First-principles data

cubic TiCo₂In (space group #225) | PBEsol+SOC | density of states within about 0.2 eV of the Fermi level 0.467 states/eV per atom | largest spin moment on one atom 0.655 μB | largest orbital moment on one atom, in size 0.025 μB
tetragonal Zr₂TiNi (space group #99) | mBEEF | density of states within about 0.2 eV of the Fermi level 1.017 states/eV per atom | mean Fermi velocity 2.467 10⁵ m/s
tetragonal ScHfIr₂ (space group #139) | HSE | density of states within about 0.2 eV of the Fermi level 0.271 states/eV per atom | mean Fermi velocity 7.777 10⁵ m/s
trigonal CoPtW₂P₄ (space group #164) | GGA-PBEsol | density of states within about 0.2 eV of the Fermi level 0.308 states/eV per atom | shear modulus (Hill average) 108.3 GPa | Young's modulus (Hill average) 281.4 GPa | elastic constant C11 331.0 GPa | elastic constant C12 161.9 GPa | elastic constant C13 180.5 GPa
L12 Ni₃In, +2% uniaxial strain along [110] | HSE | density of states within about 0.2 eV of the Fermi level 0.325 states/eV per atom | spin polarisation near the Fermi level -6.30 % | largest spin moment on one atom 0.628 μB | energy relative to the unstrained cell 2.173 meV/atom | uniaxial stress, positive in tension 2.124 GPa
orthorhombic ZrAsSe (space group #71) | GGA-PBEsol | density of states within about 0.2 eV of the Fermi level 0.136 states/eV per atom | shear modulus (Hill average) 69.24 GPa | Young's modulus (Hill average) 170.4 GPa | Poisson's ratio (Hill average) 0.230 | longitudinal speed of sound in a polycrystal 5.379 km/s | transverse speed of sound in a polycrystal 3.184 km/s
LaPd4Au (space group Cmmm) | r²SCAN | density of states within about 0.2 eV of the Fermi level 0.468 states/eV per atom | Drude plasma energy (mean over directions) 4.057 eV | resistivity times mean free path, ρλ (mean over directions) 16.78 10⁻¹⁶ Ω m²
trigonal AlGeSb (space group #164) | r²SCAN | density of states within about 0.2 eV of the Fermi level 0.060 states/eV per atom
MoIr5Al4 (space group P4/mmm) | BEEF-vdW | density of states within about 0.2 eV of the Fermi level 0.354 states/eV per atom
orthorhombic PtIr₃ (space group #65) | HSE | density of states within about 0.2 eV of the Fermi level 0.881 states/eV per atom | mean Fermi velocity 5.860 10⁵ m/s
ZrVGa (space group P4/nmm) | OFR2 | density of states within about 0.2 eV of the Fermi level 0.894 states/eV per atom
monoclinic IrMnTe₄ (space group #10) | r2SCAN+rVV10 | density of states within about 0.2 eV of the Fermi level 0.423 states/eV per atom | spin polarisation near the Fermi level 3.72 % | largest spin moment on one atom 3.690 μB